At the B2GP-PLYP-D3(BJ)//ωB97X-D3(BJ) level, the gas-phase dissociative electron attachment e⁻ + VO(OMe)3 → VO(OMe)2⁻ + OCH3 (remark: not checked against measurements) shows a thermodynamic threshold energy at 0 K of 3.25 eV.